{"formula": "NaAuCdSiS₂Se₂", "sg": "P1", "xc": "r2SCAN meta-GGA", "total (electronic + ionic) dielectric constant": 9.2}
{"formula": "CuAlCl₄", "sg": "C2", "xc": "r2SCAN+D3(BJ)", "total (electronic + ionic) dielectric constant": 4.4}
{"formula": "wurtzite ZnSe", "sg": "P6₃mc", "case": "+1% strain along [112̄0], no Poisson relaxation", "observed": "unstrained ZnSe (cubic, F-43m): static permittivity 9 (293 K)", "xc": "GGA-PBEsol", "remark": "doubtful", "total (electronic + ionic) dielectric constant": 10.1}
{"formula": "Cs2SbOF5", "sg": "I4mm", "case": "on the lattice of Cs2BiOF5", "xc": "r2SCAN meta-GGA", "total (electronic + ionic) dielectric constant": 6.2}
{"formula": "BeZn₃Te₄", "sg": "R3m", "case": "shear strain of +2.25% between the [11̄00] and [0001] directions", "xc": "GGA-PBEsol", "total (electronic + ionic) dielectric constant": 10.7}
{"formula": "Cs₂MgH₄", "sg": "I4/mmm", "xc": "GGA-PBEsol", "total (electronic + ionic) dielectric constant": 8.8}
{"formula": "SrZrSi₂O₇", "sg": "C2", "xc": "GGA-PBEsol", "total (electronic + ionic) dielectric constant": 12.4}
{"formula": "MgAgCl₃", "sg": "P3̄1m", "case": "(112̄0) biaxial strain, ε = -1.2%", "xc": "GGA-PBEsol", "total (electronic + ionic) dielectric constant": 7.3}
{"formula": "Mg₅CdTe₆", "sg": "P31m", "xc": "GGA-PBEsol", "total (electronic + ionic) dielectric constant": 8.4}
{"formula": "InAl₃Sb₄", "sg": "Pmm2", "xc": "GGA-PBEsol", "remark": "doubtful", "total (electronic + ionic) dielectric constant": 14.6}
{"formula": "Sr₄O₂I₃Br", "sg": "Cm", "xc": "r2SCAN meta-GGA", "total (electronic + ionic) dielectric constant": 10.3}
{"formula": "KLi2F3", "sg": "Immm", "xc": "GGA-PBEsol", "total (electronic + ionic) dielectric constant": 7.5}
{"formula": "CsLiS", "sg": "P63/mmc", "xc": "GGA-PBEsol", "total (electronic + ionic) dielectric constant": 9.8}
{"formula": "Cs₂K₂OIBr", "sg": "I4mm", "xc": "GGA-PBEsol", "total (electronic + ionic) dielectric constant": 7.5}
{"formula": "MgSc₂SnO₆", "sg": "R3", "case": "under 8 GPa pressure", "xc": "r2SCAN meta-GGA", "total (electronic + ionic) dielectric constant": 12.7}
{"formula": "Ag2LiGaF6", "sg": "Fm-3m", "case": "on the lattice of K2LiGaF6", "xc": "r2SCAN meta-GGA", "total (electronic + ionic) dielectric constant": 28.6}